Computed values

MgV2O4 (Cmcm, orthorhombic), antiferromagnetic order between adjacent (010) planes
functional: BEEF-vdW
remark: doubtful: it includes the strain energy of another functional's geometry
relative energy vs. FM start: -45.53 meV per V atom

VF4 (P2_1/c, monoclinic), spin-unpolarized
functional: r²SCAN
remark: doubtful: it includes the strain energy of another functional's geometry
relative energy vs. FM start: 515.1 meV per V atom